With PBEsol, we obtain for VPd (Pmma, No. 51) a volume per atom of 13.6 Å³/atom. With PBEsol, we obtain for HgZnSe2 (P-4m2) (at 3 GPa) a volume per atom of 24.4 Å³/atom.